Calculated properties

Within B2GP-PLYP-D3(BJ)//ωB97X-D3(BJ), the gas-phase dissociation Pt(OH)(hfac) → Pt(hfac) + OH (hfac: hexafluoroacetylacetonato) (remark: not checked against measurements) is found to have a bond dissociation energy at 0 K of 3.45 eV. the gas-phase dissociation HfH(NMe2)2 → HfH(NMe2) + NMe2 was studied in CCSD(T)//ωB97X-D3(BJ) (remark: not checked against measurements; the spin-orbit correction may lower a closed shell slightly too much), where its bond dissociation energy at 0 K equals 3.93 eV. Within B2GP-PLYP-D3(BJ)//ωB97X-D3(BJ), the gas-phase dissociation YEt2(OH) → YEt(OH) + C2H5 (remark: not checked against measurements) is found to have a bond dissociation energy at 0 K of 2.62 eV. the gas-phase dissociation BMe2(NC4H8) → BMe2 + NC4H8 (ligand: pyrrolidino) was studied in ωB97M-V//ωB97X-D3(BJ) (remark: not checked against measurements), where its bond dissociation energy at 0 K equals 5.36 eV. Within CCSD(T)//ωB97X-D3(BJ), the gas-phase dissociation GeCl3(NHMe) → GeCl3 + NHMe (remark: not checked against measurements) is found to have a bond dissociation energy at 0 K of 3.46 eV. the reaction Cr(CO)4(N2)(g) → Cr(CO)3(N2)(g) + CO(g) was studied in B2GP-PLYP-D3(BJ)//ωB97X-D3(BJ) (remark: not checked against measurements), where its bond dissociation energy at 0 K equals 1.79 eV. Within r2SCAN-D4//ωB97X-D3(BJ), the gas-phase dissociation YCp2Br → YCp2 + Br (remark: not checked against measurements) is found to have a bond dissociation energy at 0 K of 4.91 eV. Within r2SCAN-D4//ωB97X-D3(BJ), the gas-phase dissociation BMe3(PMe3) → BMe3 + PMe3 (remark: not checked against measurements) is found to have a bond dissociation energy at 0 K of 0.75 eV. Within PBE0-D3(BJ)//ωB97X-D3(BJ), the gas-phase dissociation ScCl2(OtBu) → ScCl(OtBu) + Cl (remark: not checked against measurements) is found to have a bond dissociation energy at 0 K of 5.21 eV. the gas-phase dissociation MoCpBr2 → MoCpBr + Br was studied in CCSD(T)//ωB97X-D3(BJ) (remark: not checked against measurements), where its bond dissociation energy at 0 K equals 3.31 eV. Within r2SCAN-D4//ωB97X-D3(BJ), the gas-phase dissociation Co(tBu-dad)2 → Co(tBu-dad) + tBu-dad (tBu-dad: 1,4-di-tert-butyl-1,4-diazabutadiene) (remark: not checked against measurements; a ground state's spin is unsure) is found to have a bond dissociation energy at 0 K of 3.60 eV. Within B2GP-PLYP-D3(BJ)//ωB97X-D3(BJ), the gas-phase dissociation Mg(EtCp)F → Mg(EtCp) + F (remark: not checked against measurements) is found to have a bond dissociation energy at 0 K of 6.06 eV. the reaction Cr(C2H4)(CO)5(g) → Cr(CO)5(g) + C2H4(g) was studied in B2GP-PLYP-D3(BJ)//ωB97X-D3(BJ) (remark: not checked against measurements), where its bond dissociation energy at 0 K equals 1.37 eV. the gas-phase dissociation CrO2(NMe2)2 → CrO2(NMe2) + NMe2 was studied in PBE0-D3(BJ)//ωB97X-D3(BJ) (remark: not checked against measurements; the double hybrid and the other functionals disagree), where its bond dissociation energy at 0 K equals 2.23 eV. Within ωB97M-V//ωB97X-D3(BJ), the gas-phase dissociation Co(CO)(NO)(PMe3) → Co(CO)(NO) + PMe3 (remark: not checked against measurements; spin-contaminated) is found to have a bond dissociation energy at 0 K of 1.53 eV. the gas-phase dissociation Mg(SiMe3)Cl → Mg(SiMe3) + Cl was studied in PBE0-D3(BJ)//ωB97X-D3(BJ) (remark: not checked against measurements), where its bond dissociation energy at 0 K equals 4.75 eV. the gas-phase dissociation Ge(NH2)(dmamp) → Ge(NH2) + dmamp (dmamp: 1-dimethylamino-2-methyl-2-propoxo) was studied in ωB97M-V//ωB97X-D3(BJ) (remark: not checked against measurements), where its bond dissociation energy at 0 K equals 4.13 eV. Within r2SCAN-D4//ωB97X-D3(BJ), the gas-phase dissociation MnCp(CO)2(NCMe) → MnCp(CO)2 + MeCN (NCMe: acetonitrile) (remark: not checked against measurements; the double hybrid and the other functionals disagree; a ground state's spin is unsure) is found to have a bond dissociation energy at 0 K of 1.40 eV. Within CCSD(T)//ωB97X-D3(BJ), the gas-phase dissociation AlMe2(OSiMe3) → AlMe(OSiMe3) + CH3 (remark: not checked against measurements) is found to have a bond dissociation energy at 0 K of 3.54 eV. the gas-phase dissociation VCl3(NHtBu) → VCl3 + NHtBu was studied in r2SCAN-D4//ωB97X-D3(BJ) (remark: not checked against measurements), where its bond dissociation energy at 0 K equals 3.13 eV. the gas-phase dissociation CrO2H(NMe2) → CrO2H + NMe2 was studied in r2SCAN-D4//ωB97X-D3(BJ) (remark: not checked against measurements; the double hybrid and the other functionals disagree), where its bond dissociation energy at 0 K equals 3.45 eV. Within CCSD(T)//ωB97X-D3(BJ), the gas-phase dissociation S(OH)(OtBu) → S(OH) + OtBu (remark: not checked against measurements) is found to have a bond dissociation energy at 0 K of 2.87 eV. the gas-phase dissociation ScCl3(PMe3) → ScCl3 + PMe3 was studied in ωB97M-V//ωB97X-D3(BJ) (remark: not checked against measurements), where its bond dissociation energy at 0 K equals 1.54 eV. Within CCSD(T)//ωB97X-D3(BJ), the TiCl2(OAc) + Cl channel of gas-phase TiCl3(OAc) dissociation (remark: not checked against measurements; some of this molecule's thresholds have a large triples correction) is found to have a bond dissociation energy at 0 K of 3.36 eV. the gas-phase dissociation SiF3(StBu) → SiF2(StBu) + F was studied in CCSD(T)//ωB97X-D3(BJ) (remark: not checked against measurements), where its bond dissociation energy at 0 K equals 6.94 eV. Within CCSD(T)//ωB97X-D3(BJ), the gas-phase dissociation FeCpH(CO) → FeH(CO) + Cp (remark: not checked against measurements; some of this molecule's thresholds have a large triples correction) is found to have a bond dissociation energy at 0 K of 3.55 eV. the gas-phase dissociation Mg(NHMe)(NEtMe) → Mg(NEtMe) + NHMe was studied in PBE0-D3(BJ)//ωB97X-D3(BJ) (remark: not checked against measurements), where its bond dissociation energy at 0 K equals 2.97 eV. the gas-phase dissociation MnCp(CO)2(PF3) → Mn(CO)2(PF3) + Cp was studied in B2GP-PLYP-D3(BJ)//ωB97X-D3(BJ) (remark: not checked against measurements; the double hybrid and the other functionals disagree; spin-contaminated), where its bond dissociation energy at 0 K equals 6.40 eV. the reaction Sb(NCO)3(g) → Sb(NCO)2(g) + NCO(g) was studied in B2GP-PLYP-D3(BJ)//ωB97X-D3(BJ) (remark: not checked against measurements), where its bond dissociation energy at 0 K equals 3.50 eV. the gas-phase dissociation BMe2(OPh) → BMe2 + OPh was studied in CCSD(T)//ωB97X-D3(BJ) (remark: not checked against measurements), where its bond dissociation energy at 0 K equals 5.14 eV. Within r2SCAN-D4//ωB97X-D3(BJ), the gas-phase dissociation NbF5(NCMe) → NbF4(NCMe) + F (NCMe: acetonitrile) (remark: not checked against measurements) is found to have a bond dissociation energy at 0 K of 5.50 eV. the gas-phase dissociation Mo(NMe2)2 → Mo(NMe2) + NMe2 was studied in CCSD(T)//ωB97X-D3(BJ) (remark: not checked against measurements), where its bond dissociation energy at 0 K equals 3.36 eV.